Simulation summary

Calculations on gold atoms randomly occupying aluminum lattice sites in AuAl2 [No. 225] (9% of Al sites, equivalent to 5.8 per 100 total lattice sites) with PBEsol yield a Fermi-level DOS per atom of 0.32 states/(eV atom).
With r²SCAN on PBEsol geometries, we obtain for silicon atoms randomly occupying hafnium lattice sites in HfN [No. 225] (12% of Hf sites, equivalent to 5.8 per 100 total lattice sites) a Fermi-level DOS per atom of 0.28 states/(eV atom).
With r²SCAN on PBEsol geometries, we obtain for randomly placed interstitial C atoms in W [Im-3m] (6.0 per 100 lattice sites) a Fermi-level DOS per atom of 0.46 states/(eV atom).
With LDA on PBEsol geometries, we obtain for aluminum atoms randomly occupying palladium lattice sites in Pd2Al3 [No. 164] (15% of Pd sites, equivalent to 6.0 per 100 total lattice sites) a Fermi-level DOS per atom of 0.22 states/(eV atom).
With PBEsol, we obtain for randomly placed V atoms on Si sites in VSi2 [P6222] (3.2 per 100 lattice sites, or 5% of the Si sites) a Fermi-level DOS per atom of 0.59 states/(eV atom).
With RPBE on rescaled r²SCAN geometries, we obtain for a free-standing (001) nanofilm (thickness 0.39 nm) of WSi2 [No. 139] (3-atomic-layer slab, Si-terminated on both sides, unrelaxed spacing of 1.29 Å to the subsurface W layer) (remark: a lower magnetic state may have been missed) a Fermi-level DOS per atom of 0.995 states/(eV atom).
With PBEsol, we obtain for randomly placed Si atoms on Mo sites in MoSi2 [I4/mmm] (3.2 per 100 lattice sites, or 10% of the Mo sites) a Fermi-level DOS per atom of 0.24 states/(eV atom).
With r²SCAN on rescaled PBEsol geometries, we obtain for a free-standing (111) nanofilm (thickness 1.13 nm) of Pt [No. 225] (5-layer slab) a Fermi-level DOS per atom of 2.52 states/(eV atom).
With RPBE on rescaled r²SCAN geometries, we obtain for a free-standing (11-20) nanofilm (thickness 0.65 nm) of MoP [No. 187] (4-layer slab) a Fermi-level DOS per atom of 0.750 states/(eV atom).
With RPBE on rescaled r²SCAN geometries, we obtain for a free-standing (11-20) nanofilm (thickness 1.78 nm) of Os [No. 194] (13-layer slab) (remark: the relaxation wasn't fully converged; functionals differ widely on its moments) a Fermi-level DOS per atom of 1.00 states/(eV atom).
Calculations on randomly distributed N vacancies in Ta2N [No. 164] (36% of N sites, equivalent to 12.1 per 100 total lattice sites) with PBEsol (remark: a cell changed shape, which a film might not allow) yield a Fermi-level DOS per atom of 0.43 states/(eV atom).
Calculations on a free-standing 0.44 nm thick (100) film of CoSi2 [Fm-3m] (3 atomic layers, both faces Si-terminated) with PBEsol on rescaled r²SCAN geometries yield a Fermi-level DOS per atom of 0.566 states/(eV atom).
With PBEsol on rescaled r²SCAN geometries, we obtain for a free-standing 0.78 nm diameter [001] nanowire of TiAl [P4/mmm] (indices of the four-atom cell, 12 atoms per repeat, as Al6Ti6) a Fermi-level DOS per atom of 0.704 states/(eV atom).
With RPBE on rescaled r²SCAN geometries, we obtain for a free-standing 0.21 nm thick (100) film of Cu3Al [Pmmn] (with the a axis shorter than b, 1 atomic layer) a Fermi-level DOS per atom of 0.453 states/(eV atom).
Calculations on randomly distributed Ti vacancies in Al3Ti [No. 139] (DO22 structure, 3.1 defects/100 lattice sites = 12% of Ti positions) with PBEsol yield a Fermi-level DOS per atom of 0.43 states/(eV atom).
Calculations on a free-standing 0.99 nm diameter [10-10] nanowire of TaN [P-6m2] (36 atoms per repeat, as Ta18N18) with r2SCAN (remark: magnetic here, unlike the bulk, perhaps spuriously) yield a Fermi-level DOS per atom of 0.186 states/(eV atom).
With r2SCAN, we obtain for a free-standing (100) nanofilm (thickness 3.08 nm) of Ir [No. 225] (16-layer slab) a Fermi-level DOS per atom of 0.892 states/(eV atom).
With PBEsol + non-self-consistent spin-orbit coupling on rescaled r²SCAN geometries, we obtain for a free-standing [001] NW (diameter 0.62 nm) of PtSi [No. 62] (Pt6Si6 per period, 12 atoms in total) (remark: partly reconstructed from the ideal cut) a N(E_F) (with broadening, E_F within the gap) of 0.125 states/(eV atom).
With PBEsol, we obtain for aluminum atoms randomly occupying copper lattice sites in CuAl [No. 12] (6% of Cu sites, equivalent to 3.0 per 100 total lattice sites) a Fermi-level DOS per atom of 0.24 states/(eV atom).
Calculations on a free-standing [10-10] NW (diameter 0.45 nm) of NbSi2 [No. 180] (Nb3Si6 per period, 9 atoms in total) with PBEsol on rescaled r²SCAN geometries (remark: partly reconstructed from the ideal cut) yield a Fermi-level DOS per atom of 0.480 states/(eV atom).
Calculations on a free-standing (110) nanofilm (thickness 0.89 nm) of Mo [No. 229] (4-layer slab) with PBEsol + non-self-consistent spin-orbit coupling on rescaled r²SCAN geometries yield a Fermi-level DOS per atom of 0.907 states/(eV atom).
With LDA on PBEsol geometries, we obtain for chlorine atoms randomly occupying ruthenium lattice sites in RuAl [No. 221] (12% of Ru sites, equivalent to 6.1 per 100 total lattice sites) (remark: many defects may have changed form on relaxing) a Fermi-level DOS per atom of 0.56 states/(eV atom).
Calculations on silicon atoms randomly occupying titanium lattice sites in TiN [No. 225] (6% of Ti sites, equivalent to 2.9 per 100 total lattice sites) with PBEsol yield a Fermi-level DOS per atom of 0.39 states/(eV atom).
Calculations on amorphous NiAl (melt-quenched) with PBEsol (remark: a learned potential made the glass) yield a g(E_F) of 0.44 states/(eV atom) and an energy above the Pm-3m crystal of 0.215 eV/atom.
Calculations on a free-standing 1.02 nm thick (100) film of Al3Sc [Pm-3m] (5 atomic layers, both faces Al-terminated, with 6 H atoms/nm² adsorbed in an ordered layer on the top face) with r2SCAN yield an electronic density of states D(E_F) per atom of the conducting material of 0.447 states/(eV atom).
Calculations on a free-standing 2.1 nm diameter [111] nanowire of Al [Fm-3m] (151 atoms per repeat) with r2SCAN yield a Fermi-level DOS per atom of 0.449 states/(eV atom).
With PBEsol on rescaled r²SCAN geometries, we obtain for a free-standing [100] NW (diameter 1.08 nm) of CoSi [No. 198] (Co19Si19 per period, 38 atoms in total) (remark: functionals differ widely on its moments) a Fermi-level DOS per atom of 0.645 states/(eV atom).
Calculations on a free-standing [110] NW (diameter 0.96 nm) of NbAs [No. 109] (Nb10As10 per period, 20 atoms in total) with RPBE on rescaled r²SCAN geometries (remark: partly reconstructed from the ideal cut) yield a Fermi-level DOS per atom of 0.631 states/(eV atom).
With r²SCAN on PBEsol geometries, we obtain for randomly distributed Al vacancies in Al2Ti [No. 65] (9% of Al sites, equivalent to 6.2 per 100 total lattice sites) a Fermi-level DOS per atom of 0.59 states/(eV atom).
Calculations on atomic site-swapping disorder in RhSi [No. 62] (long-range atomic order 0.90, ordered limit 1, random limit 0) with PBEsol (remark: a cell changed shape, which a film might not allow) yield a Fermi-level DOS per atom of 0.36 states/(eV atom) and an E − E_perfect per atom of 0.129 eV per atom.
Calculations on a free-standing (110) nanofilm (thickness 1.05 nm) of RhAl [No. 221] (slab of 5 atomic layers, ordered N adlayer (8 atoms/nm²) on the top surface) with RPBE on rescaled r²SCAN geometries (remark: functionals differ widely on its moments) yield an electronic density of states D(E_F) per atom of the conducting material of 0.417 states/(eV atom).
Calculations on a free-standing (100) nanofilm (thickness 0.46 nm) of ZrN [No. 225] (2-layer slab) with PBEsol on rescaled r²SCAN geometries yield a Fermi-level DOS per atom of 0.488 states/(eV atom).